Compound, Space group, Functional, Result
AgIn2PN4, Pmn21, DD-RSH-CAM with spin-orbit coupling, theoretical band gap 1.92 eV
Ho8Ir7Si, No. 221, r²SCAN, density 14.20 g/cm³; energy above competing phases 111 meV/atom; states at Fermi level 0.41 per eV per atom